Task: estimate the DSH result for the point defect Sr_{K} (site 1 of 2) in rhombohedral LaK3Br6 (R-3, No. 148) (1/12 substitution) (remark: doubtful).
Answer: total spin magnetic moment of the cell 1 μB

Q: What does LDA give for a neutral Fe-on-Ge antisite (site 2 of 3) in MgFe6Ge6 (P6/mmm) (39-atom cell, from the pure elements) (remark: doubtful: it includes the strain energy of another functional's geometry)?
A: The formation energy E_f is 0.98 eV.

Task: estimate the r²SCAN result for monoclinic ordered In0.5GaAl0.5Se3(110) surface (C2/c, No. 15) (slab thickness = 8.4 Å).
Answer: calculated lowest direct band-gap energy E_dir 1.745 eV

Q: What does GGA-PBEsol give for hexagonal AlPdMg2 (P6_3/mmc, No. 194)?
A: The DOS within ~0.2 eV of E_F is 0.322 states/eV per atom, the G_H is 43.71 GPa, the VRH Young's modulus is 111.1 GPa, the elastic stiffness coefficient c11 is 151.9 GPa, the elastic stiffness coefficient c12 is 71.20 GPa and the elastic stiffness coefficient c13 is 46.19 GPa.